Computed values

1. Ra₅YO₆ (#12): DFT-r2SCAN crystallographic density D_x 8.54 g/cm3, energy relative to the most stable decomposition products 68 meV atom⁻¹, cohesive energy 5.02 eV atom⁻¹, density of states at the Fermi level 0.18 per eV per atom
2. NbW₃(110) (#225): RPBE O adsorption energy (RPBE) -1.76 eV
3. SnP2Se3S3 (R3): HSE06+D3 cell volume per atom 23.1 Å³ per atom
4. Ni2ZnSi2 (P-3m1): DFT-r2SCAN formation enthalpy -0.38 eV atom⁻¹